DFT results

molybdenum (Mo) [No. 229], pair of substitutional silicon (replacing molybdenum) and interstitial oxygen atoms, supercell, N_sites = 108 / r²SCAN / Si-O distance (in the most stable configuration found) 1.73 Å
first transition state in the aqueous cleavage of the Si-O bond of Si(CH3)2(OH)-OSi(OH)3 (a cluster model of a low-k organosilicate) by water (helped by NH3), 3 further explicit waters, etchant at 1 mol/L, associative path; at this point: Si-O forms and H transfer / B3LYP-D4/C-PCM / Si-O distance (bond to the leaving group) 1.664 Å / magnitude of the imaginary frequency 832 cm-1 / Si-O distance (forming bond) 2.102 Å / angle between the forming bond and the bond to the leaving group 81 degrees
second transition state in the aqueous cleavage of the Si-O bond of Si(C6H5)(OH)2-OSiH3 (a cluster model of a low-k film or a silane's monolayer) by HF with H3O⁺, 3 further explicit waters, etchant at 1 mol/L, its parts already together, associative path; at this point: H transfer / B3LYP-D4/C-PCM / Si-O distance (bond to the leaving group) 1.837 Å / magnitude of the imaginary frequency 464 cm-1
the third intermediate in the aqueous cleavage of the Si-O bond of Si(OSiH3)3-OH (a cluster model of SiO2) by water (helped by ethylenediamine), 3 further explicit waters, etchant at 1 mol/L, associative path; at this point: adduct / B3LYP-D4/C-PCM / Si-O distance (bond to the leaving group) 1.890 Å
second transition state in the aqueous cleavage of the Si-O bond of Si(NH2)2(OH)-OSiH3 (a cluster model of silicon oxynitride) by F⁻ with NH4⁺, 3 further explicit waters, etchant at 1 mol/L, its parts already together, associative path; at this point: H transfer / B3LYP-D4/C-PCM / Si-O distance (bond to the leaving group) 1.665 Å / magnitude of the imaginary frequency 974 cm-1
the first transition state in the aqueous cleavage of the Si-O bond of SiF3-OAl(OH)3⁻ (a cluster model of a silicate of Al) by H3PO4, 3 further explicit waters, etchant at 1 mol/L, associative path; at this point: Si-O forms / B3LYP-D4/C-PCM / Si-O distance (bond to the leaving group) 1.572 Å / magnitude of the imaginary frequency 181 cm-1 / Si-O distance (forming bond) 2.227 Å / angle between the forming bond and the bond to the leaving group 88 degrees
INT3 of OH⁻ attack on the Si-O bond of the SiF3-OSiH3 cluster model of SiO2 in aqueous solution, 4 further explicit waters, etchant at 1 mol/L, associative path; at this point: adduct / B3LYP-D4/C-PCM / Si-O distance (bond to the leaving group) 1.817 Å
fifth transition state in the aqueous cleavage of the Si-O bond of SiF3-OHf(OH)3 (a cluster model of a silicate of Hf) by water, 3 further explicit waters, in pure water, associative path; at this point: Si-O breaks / B3LYP-D4/C-PCM / Si-O distance (bond to the leaving group) 2.859 Å / magnitude of the imaginary frequency 37 cm-1
second intermediate in the aqueous cleavage of the Si-O bond of Si(NH2)(OH)2-OSiH3 (a cluster model of silicon oxynitride) by two HF, 3 further explicit waters, etchant at 1 mol/L, its parts already together, associative path; at this point: adduct / B3LYP-D4/C-PCM / Si-O distance (bond to the leaving group) 1.726 Å
the second transition state in the aqueous cleavage of the Si-O bond of SiH2(SiH3)-OH (a cluster model of silicon) by water, 3 further explicit waters, in pure water, associative path; at this point: Si-O breaks and 2 H transfers / B3LYP-D4/C-PCM / Si-O distance (bond to the leaving group) 1.875 Å / magnitude of the imaginary frequency 300 cm-1
second transition state in the aqueous cleavage of the Si-O bond of Si(CH3)(OH)2-OSi(OH)3 (a cluster model of a low-k organosilicate) by OH⁻ with N(CH3)4⁺, 3 further explicit waters, etchant at 1 mol/L, its parts already together, associative path; at this point: Si-O breaks / B3LYP-D4/C-PCM / Si-O distance (bond to the leaving group) 2.317 Å / magnitude of the imaginary frequency 156 cm-1
intermediate in the aqueous cleavage of the Si-O bond of Si(OH)3-OSi(NH2)3 (a cluster model of silicon oxynitride) by HF with H3O⁺, 3 further explicit waters, etchant at 1 mol/L, its parts already together, associative path; at this point: adduct / B3LYP-D4/C-PCM / Si-O distance (bond to the leaving group) 1.738 Å / Si-F distance (new bond) 1.742 Å / angle between the new bond and the bond to the leaving group 179 degrees
fourth intermediate in the aqueous cleavage of the Si-O bond of SiF3-OSi(OH)3 (a cluster model of SiO2) by F⁻, 6 further explicit waters, etchant at 1 mol/L, associative path; at this point: adduct / B3LYP-D4/C-PCM / Si-O distance (bond to the leaving group) 1.967 Å
third transition state in the aqueous cleavage of the Si-O bond of Si(OH)3-OH by water (helped by HF), 3 further explicit waters, etchant at 1 mol/L, associative path; at this point: H transfer / B3LYP-D4/C-PCM / Si-O distance (bond to the leaving group) 1.818 Å / magnitude of the imaginary frequency 362 cm-1
second transition state in the aqueous cleavage of the Si-O bond of SiF3-OZr(OH)3 (a cluster model of a silicate of Zr) by HF with H3O⁺, 3 further explicit waters, etchant at 1 mol/L, its parts already together, associative path; at this point: H transfer / B3LYP-D4/C-PCM / Si-O distance (bond to the leaving group) 1.674 Å / magnitude of the imaginary frequency 644 cm-1
intermediate 2 for H3PO4-aided hydrolysis of the Si–O bond of SiF3–OSiF3, a cluster model of SiO2, in water, 3 further explicit waters, etchant at 1 mol/L, associative path; at this point: adduct / B3LYP-D4/C-PCM / Si-O distance (bond to the leaving group) 1.667 Å
first transition state in the aqueous cleavage of the Si-O bond of Si(CH3)2(OH)-OSiH3 (a cluster model of a low-k organosilicate) by HF with H3PO4, 3 further explicit waters, etchant at 1 mol/L, its parts already together, associative path; at this point: Si-F forms and 2 H transfers / B3LYP-D4/C-PCM / Si-O distance (bond to the leaving group) 1.733 Å / magnitude of the imaginary frequency 514 cm-1 / Si-F distance (forming bond) 1.973 Å / angle between the forming bond and the bond to the leaving group 168 degrees
activated complex through which SiH(OCH3)3 and SiH4 exchange ligands in the gas phase to form SiH2(OCH3)2 and SiH3OCH3, singlet PES / ωB97X-D3(BJ) / Si-O distance (forming bond) 1.86 Å / Si-O Mayer bond order (forming bond) 0.59
gas-phase reaction SiHI2OCH3 + CH3OH → SiI2(OCH3)2 + H2 / ωB97X-D3(BJ) / Si-O distance (new bond in the first product) 1.61 Å / Si-O Mayer bond order (new bond in the first product) 1.31 / Hirshfeld charge on the Si in the first product 0.38 e / H-H distance (new bond in the second product) 0.76 Å / H-H Mayer bond order (new bond in the second product) 1.00
third transition state in the aqueous cleavage of the Si-O bond of Si(OSiH3)(OH)F-OSiH3 (a cluster model of SiO2) by HF with HCl, 3 further explicit waters, etchant at 1 mol/L, its parts already together, associative path; at this point: Si-O breaks / B3LYP-D4/C-PCM / Si-O distance (bond to the leaving group) 2.234 Å / magnitude of the imaginary frequency 135 cm-1
first transition state in the aqueous cleavage of the Si-O bond of Si(OH)3-OH by F⁻, 4 further explicit waters, etchant at 1 mol/L, associative path; at this point: Si-F forms / B3LYP-D4/C-PCM / Si-O distance (bond to the leaving group) 1.661 Å / magnitude of the imaginary frequency 154 cm-1 / Si-F distance (forming bond) 2.144 Å / angle between the forming bond and the bond to the leaving group 81 degrees
the third intermediate in the aqueous cleavage of the Si-O bond of Si(OH)F2-OSi(OH)3 (a cluster model of SiO2) by two HF, 3 further explicit waters, etchant at 1 mol/L, its parts already together, associative path; at this point: adduct / B3LYP-D4/C-PCM / Si-O distance (bond to the leaving group) 1.711 Å
fourth transition state in the aqueous cleavage of the Si-O bond of Si-OH at a corner of the cube Si8O12, whose other corners bear H (a cluster model of SiO2) by water, 3 further explicit waters, in pure water, associative path; at this point: Si-O breaks / B3LYP-D4/C-PCM / Si-O distance (bond to the leaving group) 2.281 Å / magnitude of the imaginary frequency 128 cm-1
activated complex through which SiH3OCH3 and AlH3 exchange ligands in the gas phase to form SiH4 and AlH2(CH3O), singlet PES / ωB97X-D3(BJ) / Si-O distance (breaking bond) 1.91 Å / Si-O Mayer bond order (breaking bond) 0.54 / Al-H distance (breaking bond) 1.74 Å / Al-H Mayer bond order (breaking bond) 0.41 / Si-H distance (forming bond) 1.65 Å / Si-H Mayer bond order (forming bond) 0.55
second TS of hydrolytic Si–O bond scission by H2O in aqueous Si(OH)2F-OSi(OH)3 (a molecular model of SiO2), 6 further explicit waters, in pure water, associative path; at this point: H transfer / B3LYP-D4/C-PCM / Si-O distance (bond to the leaving group) 1.700 Å / magnitude of the imaginary frequency 176 cm-1
second transition state in the aqueous cleavage of the Si-O bond of Si(OH)3-OGe(OH)3 (a cluster model of SiGe's oxide) by F⁻ with NH4⁺, 3 further explicit waters, etchant at 1 mol/L, its parts already together, associative path; at this point: Si-O breaks / B3LYP-D4/C-PCM / Si-O distance (bond to the leaving group) 2.346 Å / magnitude of the imaginary frequency 89 cm-1
the third transition state in the aqueous cleavage of the Si-O bond of SiH(OSiH3)2-OSiH3 (a cluster model of hydrogen silsesquioxane) by HF2⁻, 3 further explicit waters, etchant at 1 mol/L, associative path; at this point: Si-O breaks / B3LYP-D4/C-PCM / Si-O distance (bond to the leaving group) 2.202 Å / magnitude of the imaginary frequency 69 cm-1
IM2 in H2O-driven scission of the Si–O bond of the SiO2 model cluster SiF3–OSi(OH)3 in water, 2 further explicit waters, in pure water, associative path; at this point: adduct / B3LYP-D4/C-PCM / Si-O distance (bond to the leaving group) 1.660 Å
second transition state of water-phase Si-O scission in the low-k organosilicate model Si(CH3)2(OH)-OSi(OH)3 by H2F3⁻, 3 further explicit waters, etchant at 1 mol/L, associative path; at this point: Si-O breaks / B3LYP-D4/C-PCM / Si-O distance (bond to the leaving group) 2.245 Å / magnitude of the imaginary frequency 71 cm-1
the first transition state in the aqueous cleavage of the Si-O bond of Si(OSiH3)(OH)2-OSiH3 (a cluster model of SiO2) by OH⁻, 1 further explicit water, etchant at 1 mol/L, associative path; at this point: Si-O forms and H transfer / B3LYP-D4/C-PCM / Si-O distance (bond to the leaving group) 1.675 Å / magnitude of the imaginary frequency 211 cm-1 / Si-O distance (forming bond) 2.368 Å / angle between the forming bond and the bond to the leaving group 174 degrees
first intermediate in the aqueous cleavage of the Si-O bond of SiF3-OTi(OH)3 (a cluster model of a silicate of Ti) by HF2⁻, 3 further explicit waters, etchant at 1 mol/L, associative path; at this point: adduct / B3LYP-D4/C-PCM / Si-O distance (bond to the leaving group) 1.644 Å
TS1 for Si-O hydrolysis of Si(OH)2F-OSiH3 (SiO2 cluster model) in water, 1 further explicit water, in pure water, associative path; at this point: Si-O forms / B3LYP-D4/C-PCM / Si-O distance (bond to the leaving group) 1.622 Å / magnitude of the imaginary frequency 140 cm-1 / Si-O distance (forming bond) 2.350 Å / angle between the forming bond and the bond to the leaving group 82 degrees